Computed values

When Al6ZnTi (space group No. 123) is calculated with r²SCAN, the ε2 at 3 eV excluding the intraband (Drude) term is 25 and the ε2 at 5 eV excluding the intraband (Drude) term is 5.9.
When Sn4PdIr3Ba2 (space group No. 115) is calculated with r²SCAN, the ε2 at 3 eV excluding the intraband (Drude) term is 8.1 and the ε2 at 5 eV excluding the intraband (Drude) term is 6.7.
When LaNiCuZn (space group R3m) is calculated with r²SCAN, the ε2 at 0.5 eV excluding the intraband (Drude) term is 61, the ε2 at 0.75 eV excluding the intraband (Drude) term is 37, the ε2 at 1 eV excluding the intraband (Drude) term is 33, the ε2 at 1.25 eV excluding the intraband (Drude) term is 21, the ε2 at 1.5 eV excluding the intraband (Drude) term is 24 and the ε2 at 2 eV excluding the intraband (Drude) term is 16.
When ZnRh3Nb2 (space group No. 123) is calculated with r²SCAN, the ε2 at 0.5 eV excluding the intraband (Drude) term is 58, the ε2 at 0.75 eV excluding the intraband (Drude) term is 37, the ε2 at 1 eV excluding the intraband (Drude) term is 31, the ε2 at 1.25 eV excluding the intraband (Drude) term is 21, the ε2 at 1.5 eV excluding the intraband (Drude) term is 22 and the ε2 at 2 eV excluding the intraband (Drude) term is 30.
When Sn4Cu4Ho3 (space group No. 71) is calculated with r²SCAN, the ε2 at 3 eV excluding the intraband (Drude) term is 18 and the ε2 at 5 eV excluding the intraband (Drude) term is 8.7.
When Sn3GaIr4Sr2 (space group No. 115) is calculated with r²SCAN, the ε2 at 3 eV excluding the intraband (Drude) term is 8.4 and the ε2 at 5 eV excluding the intraband (Drude) term is 5.0.
When CaLa2N (space group P-3m1) is calculated with r²SCAN+rVV10, the ε2 at 3 eV excluding the intraband (Drude) term is 2.8 and the ε2 at 5 eV excluding the intraband (Drude) term is 4.8.
We ran r²SCAN+U on Fe3MgSr4O12 (space group No. 229) and found that its ε2 at 3 eV excluding the intraband (Drude) term is 8.2 and its ε2 at 5 eV excluding the intraband (Drude) term is 1.7.
We ran r²SCAN on CuMgLa2 (space group No. 123) and found that its ε2 at 3 eV excluding the intraband (Drude) term is 7.4 and its ε2 at 5 eV excluding the intraband (Drude) term is 5.2.
When PdRuZr2 (space group No. 123) is calculated with r²SCAN, the ε2 at 0.5 eV excluding the intraband (Drude) term is 65, the ε2 at 0.75 eV excluding the intraband (Drude) term is 37, the ε2 at 1 eV excluding the intraband (Drude) term is 34, the ε2 at 1.25 eV excluding the intraband (Drude) term is 23, the ε2 at 1.5 eV excluding the intraband (Drude) term is 16 and the ε2 at 2 eV excluding the intraband (Drude) term is 17.
When Pt4Sr2SbAs3 (space group No. 115) is calculated with r²SCAN, the ε2 at 0.5 eV excluding the intraband (Drude) term is 75, the ε2 at 0.75 eV excluding the intraband (Drude) term is 32, the ε2 at 1 eV excluding the intraband (Drude) term is 24, the ε2 at 1.25 eV excluding the intraband (Drude) term is 24, the ε2 at 1.5 eV excluding the intraband (Drude) term is 20 and the ε2 at 2 eV excluding the intraband (Drude) term is 11.
When Cu4RuSc (space group No. 216) is calculated with r²SCAN, the ε2 at 3 eV excluding the intraband (Drude) term is 15 and the ε2 at 5 eV excluding the intraband (Drude) term is 5.6.